Computed values

Formula & Symmetry & System & Functional & Remark & Result \\
\hline
SiO2 on strained Si0.75Ge0.25(001), lattice-matched in-plane to Si & - & Si dangling bond (backed by two Si and one Ge, a centre of the Pb family) near the interface, 0.9 angstroms inside the Si0.75Ge0.25 from interface 1 & HISS & one site in one model; the same calculation in HSE06 failed its lab check on Si and SiC & effective correlation energy U_eff at charge state 0 1.04 eV \\
Ta(NH3)Cp(CO) adsorbed on N-terminated ε-TaN(10-11) & - & - & rev-vdW-DF2 & - & shortest adsorbate-to-substrate Ta–N bond distance 2.06 Å; shortest adsorbate-surface Ta-Ta bond length 2.80 Å; shortest adsorbate-to-substrate C–Ta bond distance 2.21 Å; shortest adsorbate-to-substrate H–Ta bond distance 2.17 Å; shortest adsorbate-to-substrate O–Ta bond distance 2.06 Å; largest C-C bond length inside the adsorbate 1.54 Å \\
Cu2 Ge1 Li1 & Fm-3m & - & PBEsol + Boltzmann transport with electron-phonon scattering & the same calculation in r2SCAN missed its lab check on Hall coefficients for a constant mean free path & ordinary low-field Hall coefficient RH at 295 K (negative for electrons) 1.26 ×10⁻¹⁰ m³/C; lattice-scattering-limited Hall mobility at 295 K 19 cm²/(V s) \\
the gas-phase dissociation SeMe(SH) → Se(SH) + CH3 & - & - & CCSD(T)//ωB97X-D3(BJ) & not checked against measurements & BDE(0 K) 2.38 eV \\
a-In–Ga–Zn–O with cation ratio In:Ga:Zn = 4:2:3 & - & O atom (of a hydroxyl; neighbours In at 2.08 Å (which has 6 O), In at 2.20 Å (5 O); H at 0.971 Å; 0.97 Å from the defect) at interstitial H (charge +1; as a hydroxyl; nearest metals Ga at 2.4 Å, Zn at 2.5 Å, In at 2.5 Å, Zn at 2.7 Å and In at 2.7 Å) & HSE06 on r2SCAN geometries & such values missed their lab check; a learned potential made the glass; the sign means little, as η is near 1 & ¹⁷O quadrupole coupling C_Q (eQV_zz/h) 6.84 MHz; EFG asymmetry parameter η 0.84 \\
a-SiO2 slab with a surface OH concentration of 4.1 per nm² & - & reaction O-H* + SiH2(NEt2)2 → O-SiH(NEt2)2* + H2 (first ligand exchange), A_cell = 1.45 nm² & transition-state theory on HSE06-D3(BJ)//r2SCAN+rVV10 with a ωB97M-V cluster correction & r2SCAN+rVV10 missed its lab check on barriers; one patch of a glass that a learned potential made & log10 of the first-order rate constant in s⁻¹ for barrier crossing from the adsorbed state at 100 °C -7.1; log10 of the first-order rate constant in s⁻¹ for barrier crossing from the adsorbed state at 200 °C -3.0; log10 of the first-order rate constant in s⁻¹ for barrier crossing from the adsorbed state at 300 °C -0.4; log10 of the first-order rate constant in s⁻¹ for barrier crossing from the adsorbed state at 400 °C 1.5 \\
amorphous InGaZnO4 & - & O vacancy (charge +1; the missing O was bonded to 1 In, 1 Ga and 1 Zn; nearest metals Ga at 1.8 Å, In at 2.1 Å, Zn at 2.7 Å, Zn at 3.0 Å and Ga at 3.4 Å) & HSE & not checked against measurements; a learned potential made the glass & relative energy referenced to the average of the two adjacent charge states (if positive, not stable at any Fermi level) 1.32 eV \\
vacant Si site on the Si-terminated (112) facet of LaSi2 (structure type ThSi2) & - & unreconstructed surface, lowest-energy termination & r²SCAN & this method missed its lab check on pure metals' adatoms; a lower path may exist; this ideal face wouldn't be stable in equilibrium & migration barrier parallel to [-110] 3.40 eV; diffusion activation energy Q = E_f + Em along [-110], stoichiometric crystal at 300 °C 4.36 eV \\